Computed values

CaYMg<sub>6</sub> (space group No. 38) by r2SCAN meta-GGA => density 2.20 g/cm³, energy above competing phases 38 meV/atom, cohesive energy 2.12 eV/atom, states at Fermi level 0.65 per eV per atom
Mg2Rh3As3 (space group Immm) by r2SCAN meta-GGA => density 6.96 g/cm³, energy above competing phases 230 meV/atom, cohesive energy 4.01 eV/atom, states at Fermi level 0.31 per eV per atom
Sc5Ge4 (space group Cmce) by r2SCAN meta-GGA => density 4.76 g/cm³, energy above competing phases -7 meV/atom, cohesive energy 4.89 eV/atom, states at Fermi level 0.36 per eV per atom
Ti<sub>5</sub>Ta<sub>2</sub>Nb<sub>5</sub> (space group No. 12) by r2SCAN meta-GGA => density 8.34 g/cm³, energy above competing phases 44 meV/atom, cohesive energy 5.92 eV/atom, states at Fermi level 1.35 per eV per atom
InAl2As3 (space group Cc) by r²SCAN+rVV10 => density 4.48 g/cm³, energy above competing phases 3 meV/atom, cohesive energy 3.74 eV/atom
Ca2InN (space group P63/mmc) by r2SCAN meta-GGA => density 3.77 g/cm³, energy above competing phases 61 meV/atom, cohesive energy 3.62 eV/atom, states at Fermi level 0.32 per eV per atom; vs measured: Ca2InN (orthorhombic): density = 3.915 g/cm³ (single crystal, 160 K, X-ray density from lattice parameters)
C<sub>4</sub>P<sub>2</sub>F<sub>12</sub> (space group No. 2) by r²SCAN+rVV10 => density 2.42 g/cm³, energy above competing phases 632 meV/atom, cohesive energy 4.23 eV/atom
Bi<sub>8</sub>Ir<sub>7</sub>SbO<sub>32</sub> (space group No. 1) by r²SCANh => density 9.98 g/cm³, energy above competing phases 57 meV/atom
LiCaBi (space group Pnma) by r²SCAN+rVV10 => density 5.53 g/cm³, energy above competing phases -85 meV/atom, cohesive energy 3.10 eV/atom
chalcopyrite ZnSnAs2 (space group I-42d) by r²SCAN+rVV10 => density 5.55 g/cm³, cohesive energy 3.07 eV/atom; vs measured: density = 5.53 g/cm³ (298 K, pycnometry)
VMn<sub>2</sub>Al<sub>5</sub> (space group No. 139) by r2SCAN meta-GGA => density 4.37 g/cm³, energy above competing phases 31 meV/atom, cohesive energy 3.94 eV/atom, states at Fermi level 0.39 per eV per atom
Ta<sub>3</sub>In (space group No. 223) by r²SCAN+rVV10 => density 14.83 g/cm³, energy above competing phases 74 meV/atom, cohesive energy 6.85 eV/atom, states at Fermi level 1.58 per eV per atom
double perovskite NaGdMgWO<sub>6</sub> by r2SCAN meta-GGA => density 6.95 g/cm³, energy above competing phases -20 meV/atom, cohesive energy 6.08 eV/atom
Pt<sub>2</sub>Au<sub>3</sub> (space group No. 166) by r2SCAN meta-GGA => density 19.73 g/cm³, energy above competing phases 16 meV/atom, cohesive energy 4.31 eV/atom, states at Fermi level 0.43 per eV per atom
Co<sub>12</sub>Si<sub>18</sub>C (space group No. 157), no spin by r2SCAN meta-GGA => density 5.37 g/cm³, cohesive energy 5.00 eV/atom, states at Fermi level 0.469 per eV per atom
Mg2ZnO3 (space group P-3m1) by r²SCAN+rVV10 => density 4.79 g/cm³, energy above competing phases 26 meV/atom, cohesive energy 4.86 eV/atom
TbTiO<sub>3</sub>Cl (space group No. 12) by r2SCAN meta-GGA => density 5.35 g/cm³, energy above competing phases -24 meV/atom
LuTiTaO<sub>6</sub> (space group No. 14) by r2SCAN meta-GGA => density 8.03 g/cm³, energy above competing phases -3 meV/atom, cohesive energy 7.24 eV/atom
VIn<sub>31</sub>Sn<sub>16</sub>Se<sub>16</sub> (space group No. 3) by r²SCAN+rVV10 => density 5.44 g/cm³, energy above competing phases 81 meV/atom, cohesive energy 3.17 eV/atom, states at Fermi level 0.00 per eV per atom
Sr<sub>7</sub>Cu<sub>8</sub>PdO<sub>16</sub> (space group No. 12) by r²SCAN+U => density 5.94 g/cm³, energy above competing phases 86 meV/atom
CrGeO<sub>4</sub> (space group No. 65) by r²SCAN+U => density 5.51 g/cm³, energy above competing phases 35 meV/atom, states at Fermi level 0.08 per eV per atom
Hf<sub>2</sub>ZrO (space group No. 9) by r²SCAN+rVV10 => density 11.16 g/cm³, energy above competing phases 5 meV/atom, cohesive energy 7.07 eV/atom, states at Fermi level 0.27 per eV per atom
Zr<sub>5</sub>Sb<sub>3</sub>N (space group No. 193) by r2SCAN meta-GGA => density 7.82 g/cm³, energy above competing phases 30 meV/atom, cohesive energy 5.59 eV/atom, states at Fermi level 0.63 per eV per atom
bismuth oxytelluride (space group No. 139) by r²SCAN+rVV10 => density 9.58 g/cm³, energy above competing phases -32 meV/atom, cohesive energy 3.68 eV/atom
Y<sub>3</sub>In<sub>5</sub> (space group No. 63) by r²SCAN+rVV10 => density 6.87 g/cm³, energy above competing phases -28 meV/atom, cohesive energy 3.92 eV/atom, states at Fermi level 0.48 per eV per atom
Hf<sub>4</sub>TlC<sub>3</sub> (space group No. 194) by r2SCAN meta-GGA => density 13.10 g/cm³, energy above competing phases 2 meV/atom, cohesive energy 7.22 eV/atom, states at Fermi level 0.20 per eV per atom
Ti<sub>6</sub>GaSi (space group No. 187) by r2SCAN meta-GGA => density 5.06 g/cm³, energy above competing phases 25 meV/atom, cohesive energy 4.87 eV/atom, states at Fermi level 0.57 per eV per atom
LaNi (space group No. 63) by r2SCAN meta-GGA => density 7.21 g/cm³, energy above competing phases -15 meV/atom, cohesive energy 4.56 eV/atom, states at Fermi level 0.79 per eV per atom
Ba<sub>2</sub>Zr<sub>7</sub>O<sub>16</sub> (space group No. 148) by r²SCAN+rVV10 => density 5.93 g/cm³, energy above competing phases 36 meV/atom, cohesive energy 7.39 eV/atom
Mg2ZrCu (space group I4/mmm) by r2SCAN meta-GGA => density 4.41 g/cm³, energy above competing phases 15 meV/atom, cohesive energy 3.33 eV/atom, states at Fermi level 0.47 per eV per atom
Nb<sub>5</sub>Pd (space group No. 65) by r2SCAN meta-GGA => density 9.07 g/cm³, energy above competing phases 35 meV/atom, cohesive energy 6.14 eV/atom, states at Fermi level 0.79 per eV per atom
CuHg<sub>2</sub>GaS<sub>4</sub> (space group No. 121) by r²SCAN+rVV10 => density 6.33 g/cm³, energy above competing phases 37 meV/atom, cohesive energy 3.06 eV/atom